Ag1 F5 Pd2 (space group C2/m) by HSE06 → calculated band gap 2.42 eV
B2 Bi1 O6 Sc1 (space group R3̄) by r²SCAN+rVV10 → magnetic moment per atom 0.00 μ_B/atom
Pt1 Si1 Y1 (space group Pnma) by r²SCAN → magnetic moment per atom 0.00 μ_B/atom
Pt7 Ru1 S8 Sn8 (space group P1) by r²SCAN → ΔEf -0.59 eV atom⁻¹
Hf1 N6 Ta5 (space group P6̄2m) by r²SCAN → mean atomic volume 11.5 Å^3/atom
Al3 N1 O3 (space group R3̄m) by HSE06 → magnetic moment per atom 0.00 μ_B/atom
Ga1 O6 Sr2 Ta1 (space group I4/m), (103) slab by r²SCAN+rVV10 → specific surface energy 1.62 J m⁻²
TiAl3-type NbGa₃, dilute limit of Tl doping by r²SCAN → dissolution energy of thallium 1.51 eV, solution enthalpy ΔH_sol of Tl at the solid solubility limit 1.51 eV, ΔV per Tl atom 9.1 Å^3, binding energy between a vacancy and a solute Tl atom 0.27 eV
Co1 Cs2 O3 (space group Cmce), element: O by r²SCAN+U → energy to create one oxygen vacancy on a crystal facet 1.44 eV
K1 P1 Sr1 (space group Pnma) by HSE06 → calculated direct band gap 2.21 eV, calculated E_gap with SO coupling 2.21 eV
beta-As2Te3 (space group R-3m) by rev-vdW-DF2 → ΔEf -0.01 eV atom⁻¹ [measured: As2Te3 (monoclinic, C2/m): formation enthalpy -37.7 kJ/mol (298.15 K)]
B2 K2 O6 Zr1 (space group R3̄m) by r²SCAN → mass per unit volume 3.37 g/cm^3, energy relative to competing phases -33 meV per atom, cohesive energy of the solid 6.19 eV atom⁻¹
CaGaH5 (space group P21) by HSE06 → calculated band gap 5.26 eV
Ba1 Ca2 Cl6 (space group P3̄1m) by r²SCAN+rVV10 → magnetic moment per atom 0.00 μ_B/atom
As2 Ge1 Mg1 (space group I4̄2d), (103) slab by r²SCAN+rVV10 → specific surface energy 0.86 J m⁻²
As16 P16 Si16 Tl1 Zn15 (space group C2) by r²SCANh → magnetic moment per atom 0.00 μ_B/atom